compound & symmetry & system & functional & E(ε) − E(0) [meV per atom] & mean in-plane normal stress in the tension-positive convention [GPa] \\
\hline
Nb2Cr3Mo & R-3m & +0.5% biaxial strain in the (0001) plane & PET-OMat-S (machine-learned potential) & 0.652 & 1.390 \\